DFT-HSE06 run on cubic ordered AlSb0.125As0.875 (F-43m, no. 216), point defect Ni_Al, ordered alloy, 16e, local environment 3As+1Sb, average bond 2.49 Å finished: r_min(Ni–As), charge state q = 0 = 2.38 Å, off-center displacement of Ni (charge state 0) = 0.20 Å, r_min(Ni–As), charge state q = -1 = 2.41 Å, off-center displacement of Ni (charge state -1) = 0.16 Å